Q: What does r²SCAN+rVV10 give for V$_{2}$Te$_{2}$I [No. 156] (remark: the magnetic order is undecided)?
A: The largest site-resolved magnetic moment is 2.64 μB, the saturation magnetisation μ_0M_s is 0.42 T, the magnitude of the spin polarization at the Fermi level is 100 % and the energy by which FM order is favored over the best competing order is 2 meV per magnetic atom.

Q: What does r²SCAN give for LiOs$_{2}$ [No. 164]?
A: The largest site-resolved magnetic moment is 0.31 μB, the saturation magnetisation μ_0M_s is 0.00 T, the magnitude of the spin polarization at the Fermi level is 0.0 % and the energy by which FM order is favored over the best competing order is -3.2 meV per magnetic atom.